Calculated properties

We ran r2SCAN with HSE06 band edges on a nitrogen atom occupying a sulfur lattice site (N_S) in In2GeS4 (space group Pnma) (4c position, (x, y, z) = (0.09, 0.25, 0.45), growth chemical potentials minimizing the defect's E_form) and found that its formation energy (charge +1, Fermi level at VBM) is 2.19 eV, its formation energy (charge 0, Fermi level at VBM) is 2.55 eV and its formation energy (charge -1, Fermi level at VBM) is 2.95 eV. We ran HSE06 on a randomly mixed alloy of BaZr0.2Si0.8(PO4)2 (space group C2/m) and found that its calculated band gap is 6.31 eV. When Li on Hg's site in HgCd2S3 (space group Cc) is calculated with r2SCAN+rVV10 with HSE06 band edges, the donor level (0/1+) above E_v is 0.04 eV, the donor level (0/1+) below E_c is 1.48 eV, the acceptor level (1−/0) above E_v is 0.06 eV and the acceptor level (1−/0) below E_c is 1.47 eV. When a (111)-oriented BiCoZr surface (space group F-43m) (terminated by Zr over Co, from the bulk band edges) is calculated with r2SCAN, the CBM depth below vacuum is 2.57 eV. We ran HSE06 on La on Zr's site next to Ta on Hf's site in HfZrO4 (space group Pc) (an ordered alloy) (remark: the host may rearrange around La_Zr–Ta_Hf(+2); the host may rearrange around La_Zr(+1)) and found that its pair binding energy (isolated defects minus complex) for La_Zr^1+ + Ta_Hf^1+ -> (La_Zr-Ta_Hf)^2+ is 0.05 eV. When Sb on Bi's site in Ba2BiSbO6 (space group R-3) is calculated with r2SCAN with HSE06 band edges, the transition level (0/2+) above E_v is 1.57 eV, the transition level (0/2+) below E_c is 1.30 eV, the transition level (2−/0) above E_v is 2.70 eV and the transition level (2−/0) below E_c is 0.16 eV. We ran r2SCAN with HSE06 band edges on O vacancy in Sr2GeO4 (space group P21/c) (site 4e at 0.33 0.75 0.31) and found that its unpaired-electron count n_unp at a net charge of +2 is 0.00, its unpaired-electron count n_unp at a net charge of +1 is 1 and its unpaired-electron count n_unp at a net charge of 0 is 0.00. When Sb on Te's site in 2H-MoTe2 (space group P63/mmc) is calculated with r2SCAN+rVV10 with HSE06 band edges (remark: further charges may be stable), the acceptor level (1−/0) above E_v is 0.08 eV and the acceptor level (1−/0) below E_c is 1.11 eV.